Relaxed structures from a DFT study of the reaction N-H* + FeCp2 → N-Fe(C5H5)* + CpH (first ligand exchange) on β-Si3N4(0001) with 6.0 NH2 and 6.0 NH per nm²

They can include metastable forms and reference structures, such as a clean host or a free molecule. Learned potentials proposed many of the starting structures, and made any amorphous part.

A slab (C10FeH55N69Si45), relaxed in r2SCAN+rVV10 with the first 60 atoms held:
180
Lattice="13.1581 0 0 -6.5791 11.3953 0 0 0 27.5" pbc="T T F"
H 10.907 0.976 6
H 6.859 1.361 6
H 1.971 1.461 6
H 4.328 4.775 6
H 0.28 5.159 6
H 8.55 5.26 6
H -2.251 8.573 6
H 6.859 8.958 6
H 1.971 9.058 6
H 4.546 1.866 6.36
H -0.657 2.727 6.36
H 9.269 3.005 6.359
H -2.033 5.664 6.36
H 5.922 6.525 6.36
H 2.689 6.803 6.359
H 4.546 9.463 6.36
H -0.657 10.323 6.36
H -3.89 10.602 6.359
N 8.772 0 7.197
Si 10.487 0.212 7.197
Si 7.731 1.379 7.197
Si 1.52 2.207 7.197
N -0.203 2.392 7.197
N 4.609 2.426 7.197
N 8.752 2.779 7.197
N 2.193 3.798 7.197
Si 3.908 4.011 7.197
Si 1.152 5.177 7.197
Si 8.099 6.006 7.197
N -1.97 6.225 7.197
N 6.376 6.191 7.197
N 2.173 6.577 7.197
N -4.386 7.597 7.197
Si -2.672 7.809 7.197
Si 7.731 8.975 7.197
Si 1.52 9.804 7.197
N -0.203 9.989 7.197
N 4.609 10.023 7.197
N -4.406 10.375 7.197
N 4.386 0 8.649
N 10.985 1.02 8.649
N 1.97 1.372 8.649
N 6.783 1.406 8.649
Si 5.059 1.591 8.649
Si -1.152 2.42 8.649
Si 9.251 3.586 8.649
N -2.193 3.799 8.649
N 4.406 4.818 8.649
N 0.203 5.205 8.649
N 8.549 5.171 8.649
Si -1.52 5.389 8.649
Si 5.427 6.218 8.649
Si 2.672 7.384 8.649
N 4.386 7.597 8.649
N -2.173 8.617 8.649
N 1.97 8.969 8.649
N 6.782 9.003 8.649
Si 5.059 9.188 8.649
Si -1.152 10.017 8.649
Si -3.908 11.183 8.649
N 8.772 0 10.135
Si 10.494 0.2 10.104
Si 7.738 1.391 10.103
Si 1.506 2.208 10.101
N -0.219 2.391 10.093
N 4.618 2.413 10.094
N 8.76 2.792 10.095
N 2.193 3.799 10.132
Si 3.915 3.999 10.102
Si 1.159 5.189 10.102
Si 8.085 6.006 10.102
N -1.962 6.212 10.094
N 6.361 6.19 10.094
N 2.181 6.591 10.094
N -4.386 7.597 10.132
Si -2.665 7.797 10.101
Si 7.737 8.987 10.103
Si 1.506 9.805 10.103
N -0.219 9.989 10.093
N 4.616 10.009 10.095
N -4.399 10.389 10.094
N 4.385 0.001 11.646
N 10.994 1 11.559
N 1.952 1.376 11.556
N 6.797 1.423 11.56
Si 5.076 1.587 11.556
Si -1.163 2.409 11.554
Si 9.247 3.602 11.557
N -2.193 3.799 11.646
N 4.413 4.8 11.556
N 0.216 5.222 11.557
N 8.529 5.173 11.557
Si -1.504 5.386 11.555
Si 5.417 6.206 11.555
Si 2.669 7.4 11.554
N 4.387 7.596 11.646
N -2.166 8.599 11.555
N 1.95 8.972 11.559
N 6.793 9.019 11.557
Si 5.073 9.183 11.557
Si -1.165 10.007 11.553
Si -3.912 11.198 11.556
N -0.15 2.439 12.929
N 4.557 2.451 12.936
N 8.76 2.724 12.941
N -2.022 6.248 12.936
N 6.42 6.219 12.938
N 2.185 6.517 12.935
N -0.157 10.035 12.932
N 4.549 10.042 12.938
N -4.403 10.32 12.938
Si 10.481 0.227 13.027
Si 7.725 1.366 13.025
Si 1.542 2.212 13.017
Si 3.9 4.026 13.019
Si 1.147 5.162 13.018
Si 8.115 6.007 13.02
Si -2.686 7.822 13.017
Si 7.722 8.961 13.021
Si 1.536 9.807 13.021
N 8.773 0.002 13.204
N 2.196 3.801 13.186
N 8.769 7.597 13.183
H 4.134 1.819 13.615
H 9.518 2.676 13.621
H -0.485 3.127 13.604
H -2.443 5.615 13.615
H 2.949 6.46 13.609
H 6.082 6.898 13.62
H 4.141 9.411 13.627
H -3.644 10.273 13.618
H -0.493 10.731 13.596
N 10.968 1.139 14.408
N 6.708 1.309 14.423
N 2.097 1.376 14.424
H 11.949 1.382 14.444
N 4.342 4.927 14.427
N 0.144 5.1 14.424
N 8.677 5.177 14.428
N -2.229 8.726 14.414
N 2.057 8.947 14.427
N 6.721 8.894 14.429
H 1.788 0.422 14.549
H 6.034 2.055 14.529
H 1.775 7.975 14.457
H -1.244 8.926 14.514
H 8.373 4.224 14.565
H 5.321 5.134 14.561
H -0.537 5.834 14.552
H 6.057 9.644 14.562
H 10.649 0.799 15.304
H 7.17 1.099 15.297
H 2.02 1.904 15.283
H 3.909 4.605 15.281
H 0.627 4.88 15.284
H 8.627 5.713 15.282
H -2.629 8.416 15.288
H 7.221 8.69 15.283
H 1.821 9.41 15.296
H 8.918 0.054 15.867
H -0.776 10.606 15.948
H 0.189 8.193 16.707
C 2.438 11.296 16.932
H 3.284 9.228 17.046
C -0.657 10.251 16.961
C -0.149 8.979 17.366
C 2.93 10.11 17.558
H 8.2 1.794 17.808
C 8.629 0.815 17.958
Fe 1.006 10.478 18.109
C -0.957 10.998 18.137
H 5.246 0.614 18.163
C -0.133 8.944 18.792
C 2.838 10.289 18.969
C 8.875 0.19 19.217
C -0.633 10.192 19.269
H 0.222 8.128 19.403
H 3.105 9.561 19.719
H 8.659 0.613 20.187
H -0.72 10.487 20.304

A slab (C10FeH55N69Si45), relaxed in r2SCAN+rVV10 with the first 60 atoms held:
180
Lattice="13.1581 0 0 -6.5791 11.3953 0 0 0 27.5" pbc="T T F"
H 10.907 0.976 6
H 6.859 1.361 6
H 1.971 1.461 6
H 4.328 4.775 6
H 0.28 5.159 6
H 8.55 5.26 6
H -2.251 8.573 6
H 6.859 8.958 6
H 1.971 9.058 6
H 4.546 1.866 6.36
H -0.657 2.727 6.36
H 9.269 3.005 6.359
H -2.033 5.664 6.36
H 5.922 6.525 6.36
H 2.689 6.803 6.359
H 4.546 9.463 6.36
H -0.657 10.323 6.36
H -3.89 10.602 6.359
N 8.772 0 7.197
Si 10.487 0.212 7.197
Si 7.731 1.379 7.197
Si 1.52 2.207 7.197
N -0.203 2.392 7.197
N 4.609 2.426 7.197
N 8.752 2.779 7.197
N 2.193 3.798 7.197
Si 3.908 4.011 7.197
Si 1.152 5.177 7.197
Si 8.099 6.006 7.197
N -1.97 6.225 7.197
N 6.376 6.191 7.197
N 2.173 6.577 7.197
N -4.386 7.597 7.197
Si -2.672 7.809 7.197
Si 7.731 8.975 7.197
Si 1.52 9.804 7.197
N -0.203 9.989 7.197
N 4.609 10.023 7.197
N -4.406 10.375 7.197
N 4.386 0 8.649
N 10.985 1.02 8.649
N 1.97 1.372 8.649
N 6.783 1.406 8.649
Si 5.059 1.591 8.649
Si -1.152 2.42 8.649
Si 9.251 3.586 8.649
N -2.193 3.799 8.649
N 4.406 4.818 8.649
N 0.203 5.205 8.649
N 8.549 5.171 8.649
Si -1.52 5.389 8.649
Si 5.427 6.218 8.649
Si 2.672 7.384 8.649
N 4.386 7.597 8.649
N -2.173 8.617 8.649
N 1.97 8.969 8.649
N 6.782 9.003 8.649
Si 5.059 9.188 8.649
Si -1.152 10.017 8.649
Si -3.908 11.183 8.649
N 8.772 -0.001 10.131
Si 10.493 0.199 10.101
Si 7.738 1.39 10.102
Si 1.506 2.208 10.101
N -0.219 2.391 10.094
N 4.618 2.414 10.095
N 8.76 2.792 10.095
N 2.193 3.799 10.131
Si 3.914 3.999 10.101
Si 1.159 5.189 10.101
Si 8.085 6.007 10.102
N -1.962 6.211 10.094
N 6.359 6.19 10.096
N 2.181 6.591 10.096
N -4.386 7.597 10.13
Si -2.665 7.797 10.102
Si 7.738 8.987 10.102
Si 1.505 9.804 10.101
N -0.219 9.989 10.094
N 4.617 10.009 10.096
N -4.398 10.389 10.093
N 4.388 0.001 11.646
N 10.987 1.003 11.555
N 1.955 1.376 11.554
N 6.796 1.421 11.557
Si 5.076 1.587 11.555
Si -1.164 2.407 11.554
Si 9.246 3.602 11.556
N -2.193 3.797 11.649
N 4.41 4.8 11.557
N 0.214 5.215 11.553
N 8.532 5.175 11.556
Si -1.505 5.385 11.556
Si 5.416 6.206 11.559
Si 2.664 7.4 11.559
N -2.167 8.599 11.556
N 1.951 8.973 11.556
N 6.797 9.018 11.557
Si 5.077 9.185 11.559
Si -1.163 10.005 11.556
Si -3.909 11.198 11.554
N 4.384 7.597 11.658
N -0.158 2.41 12.936
N 4.564 2.452 12.939
N 8.751 2.729 12.939
N 6.423 6.217 12.94
N -2.014 6.251 12.938
N 2.166 6.518 12.94
N -0.157 10.019 12.937
N 4.563 10.054 12.938
N -4.4 10.323 12.934
Si 10.476 0.231 13.019
Si 7.722 1.366 13.02
Si 1.536 2.202 13.018
Si 3.894 4.021 13.018
Si 1.138 5.152 13.017
Si 8.119 6.008 13.02
Si -2.678 7.824 13.021
Si 7.729 8.962 13.02
Si 1.536 9.812 13.016
N 8.772 0.005 13.185
N 2.191 3.793 13.184
N -4.383 7.597 13.181
H 4.148 1.818 13.621
H 9.507 2.688 13.622
H -0.502 3.083 13.619
H -2.43 5.619 13.621
H 2.932 6.452 13.61
H 6.095 6.909 13.614
H 4.14 9.423 13.618
H -3.649 10.286 13.622
H -0.502 10.689 13.623
N 10.914 1.133 14.428
N 6.722 1.297 14.429
N 2.097 1.373 14.428
N 4.33 4.932 14.42
N 0.136 5.066 14.42
N 8.677 5.179 14.431
N -2.237 8.722 14.431
N 6.732 8.894 14.418
N 2.104 8.97 14.411
H 1.815 8.009 14.523
H 1.781 0.425 14.571
H 11.894 1.32 14.582
H 6.056 2.043 14.566
H 8.361 4.23 14.569
H 5.308 5.142 14.564
H -0.54 5.795 14.591
H -1.256 8.913 14.578
H 6.047 9.618 14.574
H 10.452 0.841 15.278
H 7.218 1.08 15.283
H 2.046 1.913 15.28
H 0.581 4.748 15.267
H 3.866 4.668 15.278
H 8.616 5.719 15.283
H 4.292 7.484 15.348
H -2.683 8.409 15.282
H 7.161 8.593 15.28
H 2.069 9.471 15.286
H 1.323 6.663 16.217
C 4.563 7.695 16.37
H 4.046 9.859 16.588
C 4.428 8.951 17.032
H 5.284 5.715 17.126
C 5.089 6.761 17.31
C 1.544 6.873 17.253
H 1.016 9.039 17.45
C 1.389 8.133 17.905
H 2.328 4.917 18.014
Fe 3.327 7.527 17.971
C 2.074 5.95 18.203
C 4.862 8.793 18.382
C 5.27 7.437 18.555
H 4.857 9.556 19.146
C 1.826 7.988 19.256
C 2.248 6.638 19.441
H 5.624 6.993 19.473
H 1.857 8.77 20
H 2.656 6.22 20.348

A slab (C10FeH55N69Si45), relaxed in r2SCAN+rVV10 with the first 60 atoms held:
180
Lattice="13.1581 0 0 -6.5791 11.3953 0 0 0 27.5" pbc="T T F"
H 10.907 0.976 6
H 6.859 1.361 6
H 1.971 1.461 6
H 4.328 4.775 6
H 0.28 5.159 6
H 8.55 5.26 6
H -2.251 8.573 6
H 6.859 8.958 6
H 1.971 9.058 6
H 4.546 1.866 6.36
H -0.657 2.727 6.36
H 9.269 3.005 6.359
H -2.033 5.664 6.36
H 5.922 6.525 6.36
H 2.689 6.803 6.359
H 4.546 9.463 6.36
H -0.657 10.323 6.36
H -3.89 10.602 6.359
N 8.772 0 7.197
Si 10.487 0.212 7.197
Si 7.731 1.379 7.197
Si 1.52 2.207 7.197
N -0.203 2.392 7.197
N 4.609 2.426 7.197
N 8.752 2.779 7.197
N 2.193 3.798 7.197
Si 3.908 4.011 7.197
Si 1.152 5.177 7.197
Si 8.099 6.006 7.197
N -1.97 6.225 7.197
N 6.376 6.191 7.197
N 2.173 6.577 7.197
N -4.386 7.597 7.197
Si -2.672 7.809 7.197
Si 7.731 8.975 7.197
Si 1.52 9.804 7.197
N -0.203 9.989 7.197
N 4.609 10.023 7.197
N -4.406 10.375 7.197
N 4.386 0 8.649
N 10.985 1.02 8.649
N 1.97 1.372 8.649
N 6.783 1.406 8.649
Si 5.059 1.591 8.649
Si -1.152 2.42 8.649
Si 9.251 3.586 8.649
N -2.193 3.799 8.649
N 4.406 4.818 8.649
N 0.203 5.205 8.649
N 8.549 5.171 8.649
Si -1.52 5.389 8.649
Si 5.427 6.218 8.649
Si 2.672 7.384 8.649
N 4.386 7.597 8.649
N -2.173 8.617 8.649
N 1.97 8.969 8.649
N 6.782 9.003 8.649
Si 5.059 9.188 8.649
Si -1.152 10.017 8.649
Si -3.908 11.183 8.649
N 8.772 0 10.13
Si 10.493 0.2 10.101
Si 7.738 1.39 10.101
Si 1.506 2.208 10.102
N -0.219 2.392 10.094
N 4.617 2.412 10.094
N 8.759 2.792 10.094
N 2.193 3.799 10.131
Si 3.915 3.998 10.102
Si 1.159 5.189 10.102
Si 8.084 6.007 10.101
N -1.962 6.211 10.095
N 6.359 6.192 10.095
N 2.181 6.592 10.096
N -4.386 7.598 10.132
Si -2.665 7.797 10.102
Si 7.738 8.987 10.102
Si 1.506 9.805 10.101
N -0.219 9.987 10.094
N 4.618 10.01 10.096
N -4.399 10.389 10.095
N 10.989 1.005 11.552
N 1.953 1.375 11.556
N 6.794 1.417 11.554
Si 5.074 1.583 11.553
Si -1.163 2.409 11.556
Si 9.245 3.603 11.554
N -2.194 3.799 11.649
N 4.412 4.799 11.556
N 0.216 5.218 11.557
N 8.533 5.177 11.555
Si -1.504 5.385 11.557
Si 5.415 6.206 11.558
Si 2.667 7.401 11.558
N -2.167 8.598 11.557
N 1.952 8.975 11.556
N 6.795 9.017 11.558
Si 5.075 9.188 11.56
Si -1.163 10.004 11.556
Si -3.913 11.198 11.556
N -2.194 11.392 11.647
N 4.386 7.599 11.658
N -0.155 2.418 12.936
N 4.564 2.446 12.934
N 8.746 2.731 12.936
N 6.425 6.217 12.937
N -2.016 6.25 12.94
N 2.177 6.519 12.938
N -0.157 10.018 12.938
N 4.567 10.061 12.942
N -4.405 10.322 12.939
Si 10.475 0.238 13.019
Si 7.719 1.367 13.019
Si 1.539 2.207 13.02
Si 3.901 4.017 13.019
Si 1.145 5.157 13.019
Si 8.119 6.007 13.02
Si -2.68 7.823 13.021
Si 7.725 8.959 13.02
Si 1.538 9.812 13.017
N 8.771 0.006 13.185
N 2.195 3.796 13.181
N -4.384 7.597 13.187
H 4.156 1.815 13.622
H 9.504 2.69 13.615
H -0.496 3.092 13.62
H -2.431 5.617 13.622
H 2.945 6.453 13.606
H 6.085 6.889 13.624
H 4.131 9.429 13.614
H -3.65 10.283 13.623
H -0.499 10.693 13.621
N 10.903 1.157 14.414
N 6.723 1.296 14.43
N 2.099 1.378 14.429
N 4.344 4.911 14.419
N 0.149 5.09 14.43
N 8.678 5.176 14.429
N -2.238 8.724 14.429
N 6.72 8.89 14.43
N 2.109 8.966 14.406
H 1.818 8.006 14.519
H 1.779 0.431 14.574
H 11.872 1.373 14.591
H 6.061 2.044 14.575
H 8.355 4.229 14.57
H 5.315 5.129 14.58
H -0.519 5.834 14.568
H -1.258 8.927 14.563
H 6.057 9.643 14.554
H 10.389 0.969 15.261
H 7.219 1.071 15.281
H 2.059 1.92 15.28
H 3.858 4.697 15.277
H 0.645 4.872 15.283
H 8.62 5.715 15.281
H -2.669 8.399 15.283
H 7.22 8.699 15.287
H 2.123 9.467 15.282
H 4.327 7.566 15.448
H 4.409 10.55 16.224
C 4.182 7.248 16.469
H 1.952 7.22 16.688
C 2.927 7.068 17.126
H 6.274 7.051 17.233
C 4.24 10.347 17.271
C 5.213 6.977 17.416
H 2.002 10.326 17.45
C 2.971 10.217 17.915
Fe 4.03 8.495 18.053
H 6.317 10.096 18.065
C 5.253 10.098 18.246
C 3.184 6.699 18.481
C 4.599 6.644 18.661
H 2.44 6.521 19.243
C 3.201 9.882 19.283
C 4.611 9.809 19.488
H 5.112 6.417 19.583
H 2.441 9.694 20.025
H 5.105 9.554 20.412

A slab (C10FeH55N69Si45), relaxed in r2SCAN+rVV10 with the first 60 atoms held:
180
Lattice="13.1581 0 0 -6.5791 11.3953 0 0 0 27.5" pbc="T T F"
H 10.907 0.976 6
H 6.859 1.361 6
H 1.971 1.461 6
H 4.328 4.775 6
H 0.28 5.159 6
H 8.55 5.26 6
H -2.251 8.573 6
H 6.859 8.958 6
H 1.971 9.058 6
H 4.546 1.866 6.36
H -0.657 2.727 6.36
H 9.268 3.005 6.359
H -2.033 5.664 6.36
H 5.922 6.525 6.36
H 2.69 6.803 6.359
H 4.546 9.463 6.36
H -0.657 10.323 6.36
H -3.89 10.602 6.359
N 8.772 0 7.197
Si 10.487 0.212 7.197
Si 7.731 1.378 7.197
Si 1.52 2.207 7.197
N -0.203 2.392 7.197
N 4.609 2.426 7.197
N 8.752 2.779 7.197
N 2.193 3.798 7.197
Si 3.908 4.011 7.197
Si 1.152 5.177 7.197
Si 8.099 6.006 7.197
N -1.97 6.225 7.197
N 6.376 6.19 7.197
N 2.173 6.577 7.197
N -4.386 7.597 7.197
Si -2.672 7.809 7.197
Si 7.731 8.975 7.197
Si 1.52 9.804 7.197
N -0.203 9.989 7.197
N 4.609 10.023 7.197
N -4.406 10.375 7.197
N 4.386 0 8.649
N 10.985 1.02 8.649
N 1.97 1.372 8.649
N 6.782 1.406 8.649
Si 5.059 1.591 8.649
Si -1.152 2.42 8.649
Si 9.251 3.586 8.649
N -2.193 3.798 8.649
N 4.406 4.818 8.649
N 0.203 5.205 8.649
N 8.549 5.171 8.649
Si -1.52 5.39 8.649
Si 5.427 6.218 8.649
Si 2.672 7.384 8.649
N 4.386 7.597 8.649
N -2.173 8.617 8.649
N 1.97 8.969 8.649
N 6.782 9.003 8.649
Si 5.059 9.188 8.649
Si -1.152 10.017 8.649
Si -3.908 11.183 8.649
N 8.772 0 10.136
Si 10.493 0.201 10.103
Si 7.737 1.391 10.104
Si 1.505 2.207 10.102
N -0.219 2.391 10.094
N 4.617 2.413 10.093
N 8.76 2.792 10.095
N 2.192 3.798 10.132
Si 3.914 3.999 10.102
Si 1.159 5.189 10.102
Si 8.085 6.005 10.103
N -1.962 6.212 10.095
N 6.36 6.189 10.095
N 2.18 6.591 10.095
N -4.386 7.597 10.133
Si -2.665 7.798 10.103
Si 7.738 8.987 10.101
Si 1.505 9.804 10.104
N -0.219 9.989 10.095
N 4.617 10.01 10.094
N -4.398 10.389 10.094
N 4.386 0 11.646
N 10.991 1.001 11.56
N 1.948 1.375 11.557
N 6.795 1.424 11.56
Si 5.074 1.587 11.554
Si -1.164 2.41 11.554
Si 9.248 3.6 11.557
N -2.193 3.799 11.646
N 4.411 4.801 11.556
N 0.215 5.22 11.556
N 8.53 5.172 11.558
Si -1.505 5.386 11.556
Si 5.416 6.206 11.556
Si 2.666 7.4 11.556
N 4.385 7.595 11.646
N -2.166 8.598 11.558
N 1.948 8.973 11.56
N 6.795 9.018 11.556
Si 5.075 9.181 11.553
Si -1.164 10.006 11.557
Si -3.912 11.198 11.555
N -0.158 2.432 12.935
N 4.542 2.45 12.93
N 8.766 2.717 12.938
N -2.017 6.249 12.939
N 6.422 6.22 12.938
N 2.178 6.519 12.936
N -0.16 10.023 12.941
N 4.546 10.039 12.932
N -4.4 10.319 12.936
Si 10.476 0.224 13.022
Si 7.721 1.366 13.028
Si 1.535 2.21 13.019
Si 3.892 4.027 13.018
Si 1.142 5.162 13.019
Si 8.116 6.005 13.021
Si -2.68 7.823 13.021
Si 7.727 8.957 13.017
Si 1.533 9.805 13.025
N 8.769 0 13.205
N 2.189 3.799 13.187
N -4.385 7.594 13.184
H 4.115 1.816 13.605
H 9.515 2.681 13.628
H -0.492 3.119 13.611
H -2.435 5.616 13.62
H 2.937 6.469 13.615
H 6.083 6.899 13.619
H 4.112 9.4 13.596
H -3.641 10.271 13.616
H -0.498 10.705 13.621
N 10.961 1.104 14.43
N 6.688 1.333 14.409
N 2.09 1.373 14.425
H 5.989 2.062 14.449
N 4.339 4.927 14.426
N 0.141 5.096 14.428
N 8.675 5.172 14.429
N -2.242 8.725 14.428
N 6.717 8.901 14.415
N 2.089 8.95 14.422
H 11.944 1.341 14.464
H 1.781 7.993 14.526
H 6.055 9.657 14.519
H 1.794 0.416 14.552
H 8.356 4.223 14.565
H 5.32 5.132 14.554
H -0.527 5.841 14.561
H -1.265 8.94 14.563
H 10.671 0.669 15.297
H 7.142 1.219 15.304
H 2.037 1.901 15.285
H 3.917 4.596 15.282
H 0.636 4.882 15.282
H 8.604 5.708 15.283
H -2.678 8.413 15.284
H 7.185 8.703 15.288
H 2.042 9.453 15.298
H 8.646 0.07 15.863
H 4.375 9.217 15.928
H 5.973 11.237 16.766
C 8.723 0.223 16.931
C 4.606 9.472 16.951
H 10.095 1.986 17.068
C 5.448 10.536 17.398
C 9.504 1.234 17.57
H 0.904 9.959 17.785
C 1.538 10.818 17.947
H 3.396 7.981 18.094
C 4.085 8.812 18.102
Fe 3.559 10.772 18.111
C 5.442 10.532 18.826
C 9.385 1.054 18.979
C 1.95 11.332 19.213
C 4.599 9.465 19.26
H 5.96 11.231 19.465
H 9.881 1.642 19.736
H 1.685 10.928 20.178
H 4.367 9.218 20.285

A slab (C5FeH49N69Si45), relaxed in r2SCAN+rVV10 with the first 60 atoms held:
169
Lattice="13.1581 0 0 -6.5791 11.3953 0 0 0 27.5" pbc="T T F"
H 10.907 0.976 6
H 6.859 1.361 6
H 1.971 1.461 6
H 4.328 4.775 6
H 0.28 5.159 6
H 8.55 5.26 6
H -2.251 8.573 6
H 6.859 8.958 6
H 1.971 9.058 6
H 4.546 1.866 6.36
H -0.657 2.727 6.36
H 9.269 3.005 6.359
H -2.033 5.664 6.36
H 5.922 6.525 6.36
H 2.689 6.803 6.359
H 4.546 9.463 6.36
H -0.657 10.323 6.36
H -3.89 10.602 6.359
N 8.772 0 7.197
Si 10.487 0.212 7.197
Si 7.731 1.379 7.197
Si 1.52 2.207 7.197
N -0.203 2.392 7.197
N 4.609 2.426 7.197
N 8.752 2.779 7.197
N 2.193 3.798 7.197
Si 3.908 4.011 7.197
Si 1.152 5.177 7.197
Si 8.099 6.006 7.197
N -1.97 6.225 7.197
N 6.376 6.191 7.197
N 2.173 6.577 7.197
N -4.386 7.597 7.197
Si -2.672 7.809 7.197
Si 7.731 8.975 7.197
Si 1.52 9.804 7.197
N -0.203 9.989 7.197
N 4.609 10.023 7.197
N -4.406 10.375 7.197
N 4.386 0 8.649
N 10.985 1.02 8.649
N 1.97 1.372 8.649
N 6.783 1.406 8.649
Si 5.059 1.591 8.649
Si -1.152 2.42 8.649
Si 9.251 3.586 8.649
N -2.193 3.799 8.649
N 4.406 4.818 8.649
N 0.203 5.205 8.649
N 8.549 5.171 8.649
Si -1.52 5.389 8.649
Si 5.427 6.218 8.649
Si 2.672 7.384 8.649
N 4.386 7.597 8.649
N -2.173 8.617 8.649
N 1.97 8.969 8.649
N 6.782 9.003 8.649
Si 5.059 9.188 8.649
Si -1.152 10.017 8.649
Si -3.908 11.183 8.649
Si 10.495 0.2 10.104
Si 7.737 1.393 10.108
Si 1.505 2.208 10.101
N -0.221 2.387 10.094
N 4.629 2.415 10.097
N 8.758 2.793 10.094
N 2.194 3.798 10.131
Si 3.917 3.999 10.103
Si 1.16 5.19 10.102
Si 8.085 6.004 10.103
N -1.963 6.211 10.094
N 6.36 6.192 10.094
N 2.182 6.592 10.095
N 8.771 7.595 10.132
Si -2.667 7.796 10.101
Si 7.738 8.987 10.102
Si 1.504 9.807 10.098
N -0.219 9.99 10.09
N 4.62 10.012 10.094
N -4.399 10.389 10.095
N 8.772 0.002 10.154
N 1.96 8.981 11.543
Si -1.17 10.007 11.546
N 4.385 0.003 11.645
N 10.979 1.002 11.561
N 1.954 1.379 11.554
N 6.807 1.406 11.571
Si 5.081 1.586 11.56
Si -1.166 2.41 11.554
Si 9.246 3.598 11.558
N -2.195 3.8 11.646
N 4.411 4.808 11.554
N 0.217 5.224 11.555
N 8.528 5.171 11.559
Si -1.503 5.387 11.555
Si 5.418 6.211 11.556
Si 2.67 7.405 11.555
N -2.172 8.6 11.553
N 6.797 9.019 11.558
Si 5.078 9.188 11.556
Si -3.913 11.201 11.556
N 4.389 7.602 11.65
N -0.144 2.447 12.919
N 4.55 2.461 12.926
N 8.769 2.701 12.934
N 6.424 6.224 12.937
N -2.017 6.253 12.935
N 2.173 6.536 12.936
N -0.157 10.021 12.915
N 4.56 10.056 12.935
N -4.403 10.324 12.939
Si 10.494 0.239 13.044
Si 1.546 2.221 13.013
Si 3.897 4.036 13.018
Si 1.145 5.174 13.021
Si 8.118 6.009 13.022
Si -2.678 7.826 13.02
Si 7.725 8.962 13.022
Si 1.523 9.766 13.022
Si 7.713 1.365 13.057
N 2.195 3.812 13.184
N -4.384 7.599 13.188
N 2.195 11.372 13.364
H 4.15 1.829 13.619
H 9.531 2.663 13.613
H -0.483 3.128 13.598
H -2.426 5.62 13.622
H 2.916 6.509 13.633
H 6.08 6.896 13.622
H 4.187 9.425 13.641
H -3.646 10.283 13.621
H -0.506 10.662 13.625
N 10.982 1.202 14.379
N 6.671 1.346 14.415
N 2.094 1.385 14.423
N 4.346 4.93 14.428
N 0.145 5.101 14.428
N 8.676 5.167 14.423
N -2.23 8.727 14.427
N 6.723 8.896 14.431
H 1.785 0.432 14.549
H 11.967 1.412 14.454
H 6.014 2.101 14.537
N 2.016 9.04 14.477
H 8.369 4.213 14.551
H 5.326 5.128 14.564
H -0.515 5.853 14.57
H -1.249 8.914 14.579
H 6.072 9.653 14.583
H 1.817 8.076 14.709
H 10.585 0.889 15.253
H 7.099 1.034 15.275
H 2.026 1.915 15.28
H 3.911 4.609 15.282
H 0.64 4.879 15.28
H 8.62 5.692 15.284
H -2.681 8.421 15.278
H 7.215 8.66 15.281
Fe 2.227 10.433 15.582
H 9.055 1.594 16.87
C 8.97 0.529 17.028
H 4.523 11.236 17.028
H 6.754 0.201 17.127
C 3.471 10.998 17.09
C 1.176 11.189 17.14
H 3.49 8.767 17.331
C 2.924 9.685 17.282
C 1.507 9.804 17.317
H 0.799 8.993 17.399
